Computed values

## rutile SnO₂ (P4₂/mnm, No. 136), Sb-vacancy pair (Sb_{Sn}–Vac_{Sn}), lowest-energy structure taken separately for each charge
r2SCAN results
remark: the supercell may bias an open shell's anisotropy; not checked against measurements
slope of the formation energy with tensile biaxial strain in the (001) plane (charge -2, Fermi level at the valence band top): -107 meV/%
slope of the formation energy with tensile strain under uniaxial stress along [100] (charge -2, Fermi level at the valence band top, minimum over orientations): -32 meV/%
slope of the formation energy with tensile strain under uniaxial stress along [100] (charge -2, Fermi level at the valence band top, maximum over orientations): -11 meV/%

## monoclinic HfO₂ (P2₁/c, No. 14), S-S pair (S_{O}–S_{O}), lowest-energy structure taken separately for each charge
HSE06 results
remark: the supercell may bias an open shell's anisotropy; not checked against measurements
slope of the formation energy with tensile biaxial strain in the (001) plane (charge -1, Fermi level at the valence band top): -543 meV/%
slope of the formation energy with tensile strain under uniaxial stress along [100] (charge -1, Fermi level at the valence band top): -111 meV/%

## rutile GeO₂ (P4₂/mnm, No. 136), Cd on the Ge site, lowest-energy structure taken separately for each charge
r2SCAN results
remark: the supercell may bias an open shell's anisotropy; not checked against measurements
slope of the formation energy with tensile biaxial strain in the (001) plane (charge -1, Fermi level at the valence band top): -263 meV/%
slope of the formation energy with tensile strain under uniaxial stress along [100] (charge -1, Fermi level at the valence band top): -70 meV/%

## Cu₂O (Pn-3m, No. 224), Cl-vacancy pair (Cl_{O}–Vac_{O}), lowest-energy structure taken separately for each charge
DD-r²SCAN results
remark: the supercell may bias an open shell's anisotropy; not checked against measurements
slope of the formation energy with tensile biaxial strain in the (001) plane (charge 0, minimum over orientations): 7 meV/%
slope of the formation energy with tensile biaxial strain in the (001) plane (charge 0, maximum over orientations): 53 meV/%
slope of the formation energy with tensile strain under uniaxial stress along [110] (charge 0, minimum over orientations): -40 meV/%
slope of the formation energy with tensile strain under uniaxial stress along [110] (charge 0, maximum over orientations): 56 meV/%